Calculations on WO$_2$F$_2$ in Pmc2$_1$, no. 26 (-1% biaxial strain parallel to (100)) with rev-vdW-DF2 yield an E$_{strain}$ of 2.963 meV atom⁻¹ and a mean in-plane normal stress in the tension-positive convention of -2.100 GPa.